First-principles data

An O atom (bonded to 1 Ga and 2 Zn at 1.89 to 1.96 Å) in amorphous InGaZnO4 (cooled at 270 K/ps) (defect-free, quenched sample 6) was studied in r²SCAN (remark: such values missed their lab check; a learned potential made the glass), where its C_Q(¹⁷O) equals 5.38 MHz and its asymmetry parameter η of the electric field gradient tensor equals 0.73.

Within r²SCAN, an interstitial O atom in titanium trialuminide [#139] (lowest-energy site, O coordinated by 3 Al and 2 Ti) (remark: rough, from a coarse k-mesh) is found to have a relaxation volume ΔV_rel of 6.1 Å3.

Within HISS, Al_Zn + H near the interface of amorphous HfO2 on amorphous InGaZn4O7 (a-InGaZn4O7 side of interface 1, d = 0.1 Å) (remark: one site in one model; shallow levels aren't counted) is found to have an only stable charge state within the gap of amorphous InGaZn4O7 of 2 e.

An O atom (neighbours Ga at 1.85 Å (which has 4 O), Zn at 2.01 Å (4 O), Zn at 2.04 Å (3 O), Zn at 2.29 Å (4 O); 3.11 Å from the defect) at an O vacancy (charge 0; the missing O was bonded to 1 In and 2 Zn; nearest metals Zn at 1.6 Å, Zn at 1.7 Å, In at 1.9 Å, Zn at 3.0 Å and Zn at 3.0 Å) in amorphous phase of In-Ga-Zn-O with 1:3:6 cation stoichiometry was studied in HSE06 on r²SCAN geometries (remark: such values missed their lab check; a learned potential made the glass), where its C_Q(¹⁷O) equals 3.21 MHz and its asymmetry parameter η of the electric field gradient tensor equals 0.76.

the gas-phase dissociation AlMe(SiMe3) → AlMe + SiMe3 was studied in r²SCAN-D4//ωB97X-D3(BJ) (remark: not checked against measurements), where its bond strength (BDE, 0 K) equals 1.56 eV.

Within harmonic transition-state theory on RPBE//rev-vdW-DF2, the CH2CCH2* → CH2C* + CH2* reaction on silicon-terminated IrSi(011) (axes b < a < c) is found to have a log10 kf(200 °C) in s⁻¹ of 3.6, a log10 kf(300 °C) in s⁻¹ of 5.2, a log10 kf(400 °C) in s⁻¹ of 6.4, a 300 °C reverse rate constant per site at unit coverages, log10(k/s⁻¹) of 7.3 and a reactive sticking coefficient at 300 °C (log10) of -5.6.

Within rev-vdW-DF2, the reaction CHCC* → CH* + C2* on Ru(10-15) (remark: not checked against measurements) is found to have a surface reaction energy ΔE, each adsorbate in its own cell of -0.59 eV.

a 5-layer stack of BN in Ab Ba Ac Ca Ac stacking (atomic planes listed from the bottom, A/B/C for anions and a/b/c for cations) was studied in LDA (remark: not checked against measurements), where its calculated Eg equals 3.96 eV.